Relaxed structures from a DFT study of In on P's site at the P core of the 90° Shockley partial in InP (F-43m)

They can include metastable forms and reference structures, such as a clean host or a free molecule. Learned potentials proposed many of the starting structures, and made any amorphous part.

The defect in the dipole's cell (In289P287, charge -2), relaxed in r2SCAN:
576
Lattice="20.4103 -20.5032 0.021 22.9027 20.5032 -0.0398 0 0 16.707" pbc="T T T"
In 18.699 -13.24 0.01
P 11.415 -10.662 0.023
In 21.088 -9.825 0.004
P 21.131 -7.266 0.004
In 8.948 -6.363 0.016
In 23.541 -6.401 0.001
In 30.72 -6.404 0.006
P 37.699 -3.935 0.003
P 8.848 -3.808 0.016
P 23.679 -3.844 -0.001
In 3.961 -2.975 0.006
In 18.926 -2.991 -0.005
In 1.109 0.428 0.004
In 8.183 0.408 0.034
P 36.881 2.935 -0.001
P 22.076 2.985 -0.015
In 17.38 3.894 -0.008
In 39.284 3.85 -0.019
P 17.445 6.435 0.001
P 24.604 6.415 -0.011
P 31.871 6.385 0.04
In 19.835 7.279 -0.009
In 27.028 7.261 -0.008
In 34.302 7.251 -0.01
P 12.649 9.785 -0.018
P 19.843 9.829 -0.002
P 27.054 9.826 -0.01
In 15.049 10.608 0.035
In 22.237 10.693 -0.014
In 29.472 10.688 0.001
P 22.182 13.25 -0.018
P 29.437 13.252 -0.017
In 17.389 14.026 -0.003
In 24.584 14.105 -0.023
In 19.639 17.488 -0.022
P 3.535 -0.437 0.068
In 31.864 3.798 0.084
P 15.017 13.144 0.095
In 33.226 -3.043 0.215
In 14.537 0.592 0.193
P 34.055 -0.604 1.012
In 12.05 0.597 1.46
P 36.121 -0.635 1.844
P 12.748 -3.718 1.928
In 12.669 -6.296 2.03
P 30.044 -0.483 1.999
In 25.325 0.448 2.021
P 11.424 3.039 2.013
In 6.755 3.9 2.031
In 13.787 3.939 2.045
In 9.068 7.287 2.028
P 17.63 -17.505 2.098
In 20.036 -16.646 2.099
P 19.917 -14.091 2.095
P 27.085 -14.058 2.066
In 15.022 -13.271 2.098
In 22.322 -13.238 2.092
P 15.033 -10.688 2.094
P 22.29 -10.682 2.088
P 29.453 -10.677 2.074
In 31.864 -9.889 2.082
In 10.212 -9.759 2.115
In 17.459 -9.827 2.095
In 24.691 -9.815 2.086
P 31.849 -7.355 2.083
P 17.512 -7.26 2.1
P 24.727 -7.262 2.083
P 10.228 -7.17 2.103
In 19.939 -6.408 2.094
In 27.132 -6.412 2.077
P 27.237 -3.857 2.069
P 5.22 -3.809 2.105
P 20.087 -3.849 2.099
In 36.539 -3.163 2.125
In 22.513 -2.972 2.084
In 29.643 -3.027 2.07
In 7.643 -2.91 2.141
In 15.275 -2.93 2.057
P 15.896 -0.445 2.113
P 22.894 -0.429 2.075
In 4.784 0.434 2.133
In 18.27 0.419 2.102
In 40.883 0.45 2.065
P 4.392 2.98 2.072
P 18.51 2.974 2.078
P 25.701 2.994 2.069
In 35.536 3.706 2.08
In 20.904 3.849 2.078
In 28.165 3.827 2.069
P 35.504 6.314 2.068
P 21.008 6.407 2.08
P 28.237 6.4 2.084
P 13.843 6.471 2.079
In 16.251 7.251 2.093
In 23.409 7.277 2.077
In 30.67 7.253 2.127
P 16.254 9.792 2.117
P 23.438 9.838 2.077
P 30.7 9.837 2.095
In 18.639 10.658 2.091
In 25.847 10.698 2.077
P 18.591 13.207 2.093
P 25.811 13.261 2.069
In 20.973 14.082 2.078
In 28.224 14.135 2.072
P 20.847 16.636 2.065
In 23.229 17.509 2.055
P 22.871 20.057 2.06
In 34.231 -6.525 2.21
P 33.022 2.889 2.229
P 7.237 -0.372 2.253
P 34.169 -3.989 2.369
In 32.363 0.404 2.651
P 12.311 -0.418 3.85
In 28.836 0.417 4.04
In 37.146 0.428 4.032
In 11.639 -2.882 4.087
P 26.436 -0.434 4.133
P 39.617 -0.438 4.087
P 14.923 2.968 4.117
P 7.875 3.108 4.142
In 39.289 3.842 4.137
In 10.266 3.942 4.112
P 10.259 6.482 4.118
P 24.444 16.648 4.148
In 19.65 17.522 4.144
P 21.233 -17.516 4.187
In 23.63 -16.657 4.186
P 16.278 -14.099 4.181
P 23.511 -14.103 4.18
In 18.697 -13.245 4.18
In 25.905 -13.245 4.172
P 11.417 -10.677 4.193
P 18.679 -10.684 4.177
P 25.859 -10.695 4.173
In 28.257 -9.863 4.167
In 13.83 -9.769 4.172
In 21.093 -9.829 4.176
P 21.143 -7.271 4.173
P 28.253 -7.325 4.171
P 13.856 -7.183 4.151
In 30.669 -6.582 4.178
In 16.306 -6.367 4.183
In 23.551 -6.4 4.169
In 9.027 -6.229 4.192
P 30.64 -4.062 4.158
P 37.724 -3.923 4.224
P 16.422 -3.804 4.19
P 23.69 -3.845 4.165
P 9.062 -3.624 4.199
In 3.941 -2.987 4.187
In 18.89 -2.97 4.18
In 26.102 -2.982 4.156
P 3.55 -0.444 4.181
P 19.332 -0.437 4.239
In 1.148 0.437 4.166
In 14.707 0.398 4.189
In 21.755 0.439 4.187
P 29.352 2.948 4.182
P 22.082 2.988 4.166
P 36.859 2.973 4.153
In 17.316 3.819 4.159
In 24.503 3.862 4.155
P 17.416 6.374 4.175
P 24.611 6.426 4.164
P 31.873 6.358 4.233
In 19.809 7.244 4.169
In 34.305 7.233 4.16
In 12.657 7.291 4.165
In 27.032 7.285 4.165
P 12.644 9.827 4.169
P 19.834 9.799 4.174
P 27.077 9.857 4.163
In 15.053 10.615 4.204
In 22.227 10.674 4.169
In 29.494 10.753 4.167
P 22.18 13.231 4.165
P 29.503 13.332 4.156
In 17.401 14.031 4.193
In 24.579 14.093 4.158
In 31.849 3.769 4.313
P 15.03 13.152 4.253
In 8.359 0.59 4.382
In 32.935 -3.124 4.458
P 32.245 -0.637 5.125
In 10.843 0.589 5.651
P 30.171 -0.629 5.961
P 36.146 -0.498 6.148
In 29.596 -3.126 6.245
In 40.84 0.435 6.174
In 25.344 0.459 6.244
P 11.431 3.036 6.174
In 28.134 3.849 6.249
In 13.823 3.854 6.22
P 13.837 6.409 6.234
In 9.069 7.281 6.219
P 25.803 13.245 6.246
In 28.215 14.111 6.242
P 20.847 16.649 6.235
In 23.229 17.523 6.235
P 22.869 20.074 6.209
P 17.608 -17.514 6.269
In 20.02 -16.658 6.272
P 19.906 -14.1 6.271
P 27.085 -14.063 6.274
In 15.068 -13.223 6.27
In 22.314 -13.247 6.269
P 15.052 -10.654 6.256
P 22.281 -10.689 6.267
P 29.453 -10.678 6.259
In 31.859 -9.872 6.284
In 10.215 -9.758 6.277
In 17.478 -9.814 6.264
In 24.681 -9.824 6.258
P 17.529 -7.255 6.255
P 24.712 -7.272 6.262
P 31.847 -7.336 6.293
P 10.227 -7.171 6.276
In 19.955 -6.405 6.26
In 27.117 -6.441 6.265
In 12.668 -6.297 6.262
P 20.103 -3.851 6.253
P 27.194 -3.89 6.261
P 5.202 -3.84 6.267
P 12.735 -3.714 6.268
In 22.53 -2.977 6.255
In 36.506 -3.047 6.278
In 7.612 -2.917 6.267
In 15.24 -2.914 6.3
P 6.994 -0.43 6.317
P 22.934 -0.437 6.257
In 4.627 0.429 6.305
In 18.097 0.429 6.31
P 4.383 2.986 6.262
P 18.483 2.971 6.255
P 25.686 3.006 6.25
In 20.89 3.84 6.25
In 35.637 3.839 6.276
In 6.757 3.891 6.259
P 21 6.401 6.258
P 28.23 6.418 6.257
P 35.555 6.407 6.253
In 16.236 7.231 6.261
In 23.405 7.268 6.253
In 30.654 7.295 6.283
P 16.251 9.775 6.28
P 23.435 9.829 6.257
P 30.693 9.867 6.258
In 18.64 10.639 6.264
In 25.845 10.685 6.253
P 18.603 13.187 6.269
In 20.976 14.091 6.251
In 34.24 -6.522 6.355
P 15.639 -0.377 6.417
P 33.221 2.938 6.4
P 34.187 -3.981 6.466
In 33.848 0.449 6.815
P 10.573 -0.434 8.027
In 29.119 0.412 8.228
In 37.348 0.397 8.202
In 25.896 -13.199 8.347
P 25.875 -10.651 8.349
In 28.28 -9.814 8.345
P 13.893 -7.223 8.326
In 16.334 -6.394 8.348
P 37.701 -3.934 8.349
P 16.479 -3.842 8.343
P 23.694 -3.838 8.347
In 18.926 -2.989 8.347
In 26.107 -2.957 8.349
In 11.268 -2.902 8.261
P 19.345 -0.455 8.339
P 39.746 -0.452 8.294
P 26.61 -0.427 8.256
In 21.747 0.441 8.321
P 36.883 2.942 8.348
P 7.932 2.981 8.324
P 22.073 2.989 8.34
P 29.4 2.973 8.303
P 15.001 3.104 8.334
In 10.293 3.892 8.274
In 17.378 3.895 8.348
In 24.496 3.863 8.341
In 39.289 3.852 8.328
P 10.255 6.437 8.298
P 24.602 6.421 8.346
In 12.657 7.244 8.322
In 34.306 7.267 8.342
P 12.649 9.781 8.334
P 27.054 9.829 8.347
In 22.238 10.693 8.346
P 22.185 13.25 8.344
P 29.438 13.255 8.339
In 17.392 14.022 8.346
In 24.587 14.105 8.336
P 24.459 16.661 8.324
In 19.639 17.494 8.326
P 21.219 -17.519 8.364
In 23.614 -16.656 8.366
P 16.282 -14.087 8.363
P 23.512 -14.097 8.358
In 18.699 -13.237 8.361
P 11.417 -10.65 8.371
P 18.676 -10.675 8.358
In 13.843 -9.793 8.351
In 21.091 -9.822 8.355
P 21.137 -7.263 8.354
P 28.306 -7.264 8.355
In 8.949 -6.362 8.37
In 23.549 -6.396 8.352
In 30.711 -6.429 8.378
P 30.778 -3.871 8.369
P 8.849 -3.807 8.37
In 3.964 -2.975 8.365
P 3.539 -0.438 8.427
In 1.115 0.43 8.37
In 8.186 0.407 8.389
In 31.871 3.839 8.412
P 17.444 6.437 8.355
P 31.873 6.415 8.358
In 19.834 7.279 8.35
In 27.027 7.264 8.352
P 19.844 9.828 8.359
In 15.051 10.599 8.365
In 29.472 10.691 8.359
P 15.021 13.135 8.405
In 33.183 -3.079 8.633
In 14.536 0.594 8.55
P 33.909 -0.602 9.227
In 12.05 0.597 9.818
P 35.974 -0.638 10.107
P 12.75 -3.715 10.281
In 25.35 0.445 10.33
P 17.621 -17.506 10.449
P 19.912 -14.094 10.447
P 27.08 -14.065 10.419
In 22.317 -13.241 10.445
P 15.043 -10.668 10.446
P 22.285 -10.685 10.44
P 29.444 -10.692 10.427
In 31.855 -9.908 10.437
In 17.468 -9.817 10.448
In 24.685 -9.82 10.441
P 31.837 -7.382 10.446
P 24.72 -7.268 10.437
In 19.944 -6.404 10.444
In 27.123 -6.416 10.442
In 12.671 -6.293 10.383
P 27.234 -3.864 10.43
P 20.092 -3.845 10.447
In 36.498 -3.156 10.448
In 22.519 -2.97 10.43
In 15.277 -2.928 10.41
P 30.092 -0.498 10.351
P 22.91 -0.428 10.401
In 40.837 0.444 10.411
P 4.39 2.976 10.427
P 11.422 3.039 10.367
P 18.509 2.977 10.434
P 25.718 2.992 10.411
In 20.904 3.849 10.436
In 28.191 3.814 10.428
In 35.538 3.766 10.416
In 6.753 3.894 10.386
In 13.786 3.94 10.399
P 21.008 6.407 10.438
P 28.25 6.392 10.43
P 35.525 6.363 10.418
P 13.841 6.471 10.433
In 9.064 7.275 10.38
In 16.248 7.256 10.444
In 23.411 7.276 10.438
P 23.439 9.837 10.436
P 30.706 9.831 10.445
In 18.633 10.663 10.445
In 25.849 10.697 10.435
P 18.582 13.213 10.449
P 25.812 13.259 10.428
In 20.965 14.088 10.432
In 28.226 14.131 10.431
P 20.836 16.643 10.418
In 23.22 17.512 10.408
P 22.839 20.058 10.406
In 20.028 -16.649 10.453
In 15.039 -13.246 10.453
In 10.214 -9.755 10.468
P 17.517 -7.252 10.452
P 10.23 -7.167 10.456
In 34.236 -6.6 10.537
P 5.223 -3.812 10.464
In 29.642 -3.027 10.475
In 7.645 -2.912 10.497
P 15.899 -0.442 10.468
In 4.787 0.432 10.49
In 18.273 0.422 10.459
P 33.059 3.003 10.501
In 30.685 7.244 10.481
P 16.247 9.797 10.462
P 7.24 -0.374 10.608
P 34.187 -4.096 10.691
In 32.445 0.526 11.036
P 12.314 -0.418 12.207
In 11.641 -2.882 12.442
P 26.399 -0.44 12.45
P 39.544 -0.434 12.419
In 28.814 0.401 12.377
In 37.029 0.42 12.387
P 21.224 -17.521 12.539
In 23.622 -16.664 12.539
P 16.277 -14.104 12.534
P 23.501 -14.112 12.533
In 18.694 -13.25 12.534
In 25.896 -13.259 12.525
P 11.421 -10.665 12.547
P 18.677 -10.688 12.531
P 25.844 -10.713 12.527
In 28.242 -9.888 12.52
In 13.834 -9.76 12.526
In 21.09 -9.833 12.529
P 28.228 -7.359 12.528
P 21.137 -7.276 12.526
P 13.859 -7.175 12.505
In 30.635 -6.59 12.534
In 16.31 -6.363 12.536
In 23.543 -6.404 12.523
In 9.029 -6.232 12.548
P 30.661 -4.098 12.525
P 23.678 -3.852 12.515
P 16.427 -3.8 12.542
In 3.935 -2.988 12.54
In 18.896 -2.968 12.53
In 26.089 -2.985 12.513
P 3.538 -0.445 12.53
In 1.132 0.431 12.51
In 14.71 0.398 12.545
In 21.781 0.432 12.529
P 29.384 2.936 12.527
P 14.923 2.97 12.472
P 22.093 2.984 12.516
P 36.831 2.981 12.494
P 7.874 3.105 12.497
In 17.314 3.825 12.514
In 24.519 3.848 12.505
In 39.267 3.831 12.486
In 10.265 3.939 12.466
P 17.411 6.382 12.53
P 24.622 6.415 12.516
P 10.256 6.478 12.472
In 19.805 7.247 12.524
In 34.307 7.246 12.517
In 12.654 7.287 12.521
In 27.045 7.274 12.516
P 12.641 9.821 12.526
P 19.828 9.803 12.528
P 27.083 9.849 12.516
In 22.222 10.676 12.523
In 29.503 10.738 12.525
P 22.172 13.233 12.518
P 29.508 13.321 12.512
In 17.38 14.052 12.54
In 24.572 14.093 12.512
P 24.437 16.649 12.499
In 19.62 17.532 12.49
P 37.692 -3.899 12.561
P 9.064 -3.626 12.554
P 19.349 -0.437 12.587
P 31.885 6.352 12.585
In 15.053 10.605 12.561
P 15.025 13.133 12.608
In 32.995 -3.11 12.729
In 8.36 0.588 12.737
In 31.905 3.744 12.665
In 32.253 -0.606 13.532
In 10.844 0.589 14.007
P 29.863 -0.629 14.424
In 40.808 0.427 14.502
P 11.431 3.036 14.53
P 17.591 -17.519 14.619
In 20.007 -16.667 14.624
P 19.899 -14.108 14.626
P 27.082 -14.068 14.628
In 22.306 -13.257 14.623
In 15.081 -13.205 14.622
P 22.27 -10.7 14.622
P 29.45 -10.685 14.612
P 15.059 -10.639 14.61
In 31.854 -9.871 14.639
In 10.216 -9.762 14.635
In 17.484 -9.808 14.617
In 24.669 -9.839 14.613
P 17.53 -7.25 14.61
P 24.688 -7.292 14.618
P 31.847 -7.342 14.641
P 10.229 -7.173 14.633
In 27.091 -6.466 14.616
In 19.955 -6.404 14.614
In 12.669 -6.297 14.618
P 20.101 -3.851 14.607
P 27.158 -3.93 14.613
P 5.2 -3.842 14.618
P 12.738 -3.713 14.623
In 29.55 -3.125 14.574
In 22.527 -2.979 14.608
In 36.487 -3.034 14.641
In 7.61 -2.919 14.619
P 36.171 -0.485 14.576
P 22.938 -0.442 14.611
In 25.356 0.447 14.589
P 4.38 2.983 14.613
P 18.486 2.971 14.606
P 25.703 2.996 14.602
In 20.896 3.835 14.599
In 28.157 3.839 14.586
In 6.754 3.887 14.612
In 13.822 3.855 14.575
In 35.641 3.874 14.634
P 13.836 6.409 14.59
P 21.003 6.397 14.608
P 28.24 6.41 14.61
P 35.575 6.44 14.607
In 16.233 7.237 14.621
In 9.066 7.276 14.574
In 23.409 7.262 14.601
In 30.672 7.268 14.644
P 16.244 9.782 14.648
P 23.435 9.824 14.606
P 30.701 9.848 14.619
In 18.632 10.649 14.616
In 25.846 10.68 14.602
P 18.588 13.198 14.616
P 25.802 13.242 14.596
In 20.964 14.096 14.601
In 28.214 14.108 14.593
P 20.83 16.653 14.579
In 23.215 17.523 14.583
P 22.849 20.074 14.551
In 34.251 -6.546 14.729
In 15.244 -2.913 14.654
P 6.99 -0.431 14.669
In 4.622 0.426 14.653
In 18.112 0.428 14.66
P 34.199 -4.034 14.794
P 15.65 -0.377 14.769
P 33.254 3 14.797
In 33.858 0.468 15.359
P 10.57 -0.436 16.381
In 11.267 -2.903 16.614
In 29.009 0.426 16.565
In 37.416 0.399 16.578
In 10.293 3.894 16.629
P 21.216 -17.52 16.713
In 23.612 -16.657 16.717
P 16.282 -14.089 16.717
P 23.513 -14.098 16.711
In 25.897 -13.198 16.7
P 18.674 -10.677 16.713
P 25.878 -10.65 16.702
In 13.839 -9.798 16.706
In 28.284 -9.809 16.697
P 28.315 -7.259 16.702
P 13.891 -7.227 16.682
In 16.332 -6.397 16.703
P 16.479 -3.844 16.698
P 30.803 -3.844 16.694
In 26.09 -2.965 16.693
P 19.353 -0.457 16.695
P 39.801 -0.457 16.665
P 26.537 -0.429 16.665
In 21.758 0.436 16.678
P 7.932 2.982 16.677
P 29.379 2.973 16.676
P 15.002 3.103 16.687
In 24.501 3.855 16.687
P 10.255 6.439 16.654
In 12.657 7.247 16.677
P 24.455 16.662 16.669
